Computed values

* ZrCl4 adsorbed on Si-terminated ZrSi2(021) (axes c < a < b): rev-vdW-DF2 change in zero-point energy upon adsorption 0.03 eV, total net Bader charge summed over the adsorbate atoms -0.54 e, Δφ on adsorption at 0.92 nm² per adsorbate 0.89 eV, highest harmonic wavenumber of the adsorbate 360 cm⁻¹
* 6-atom Sn nanocluster on the hydroxylated α-Al2O3(0001) surface carrying 15.3 bridging OH per nm², no chemical reaction with the support: r2SCAN+rVV10 (remark: this method missed its lab check; the flat form isn't level) energy of the heaped or upright form less the flat-lying form -0.96 eV
* amorphous In-Ga-O with In:Ga = 3:1, In atom (bonded to 6 O at 2.06 to 2.25 Å), sample 1, generated by quenching, no defect introduced: LAK on r2SCAN geometries (remark: such values missed their lab check, which had only other elements; a learned potential made the glass; the sign means little, as η is near 1) C_Q (e²qQ/h) of ¹¹⁵In 171 MHz
* gas-phase reaction cyclo[C(CH3)(SiI3)CHCHCHCH] → cyclo[C(CH2)CHCHCHCH] + SiHI3: PBE0-D3(BJ) (remark: not checked against measurements) molar enthalpy of reaction at 298 K 148.4 kJ mol⁻¹, Δ_rS(298 K, 1 bar) 177 J/(mol K)